{"formula": "FeMoAl", "sg": "P-3m1", "xc": "MACE-MPA-0 (machine-learned potential)", "remark": "not the ground state", "elastic constant C44 [GPa]": 48.63, "highest zone-centre vibration of the computed cell [cm⁻¹]": 336.4, "energy of mixing from Fe2Al and Mo2Al in the P-3m1 structure [meV/atom]": 103.4, "Poisson's ratio (Hill average)": 0.364, "longitudinal speed of sound in a polycrystal [km/s]": 5.931, "transverse speed of sound in a polycrystal [km/s]": 2.741}
{"formula": "In₂GaAlSb₄", "sg": "P4̄m2", "xc": "DFT-LDA", "elastic constant C44 [GPa]": 33.82, "Poisson's ratio (Hill average)": 0.277, "Vickers hardness (empirical estimate) [GPa]": 4.051, "longitudinal speed of sound in a polycrystal [km/s]": 3.983, "transverse speed of sound in a polycrystal [km/s]": 2.212, "elastic Debye temperature [K]": 234.0}
{"formula": "In2GaAsSb2", "sg": "I-4m2", "xc": "DFT (PBEsol)", "elastic constant C44 [GPa]": 32.70, "Poisson's ratio (Hill average)": 0.282, "Vickers hardness (empirical estimate) [GPa]": 3.795, "longitudinal speed of sound in a polycrystal [km/s]": 3.836, "transverse speed of sound in a polycrystal [km/s]": 2.114, "elastic Debye temperature [K]": 224.7}
{"formula": "HfRuNiAl", "sg": "F-43m", "xc": "DFT (PBEsol)", "elastic constant C44 [GPa]": 91.01, "Poisson's ratio (Hill average)": 0.371, "longitudinal speed of sound in a polycrystal [km/s]": 5.014, "transverse speed of sound in a polycrystal [km/s]": 2.274, "elastic Debye temperature [K]": 313.7}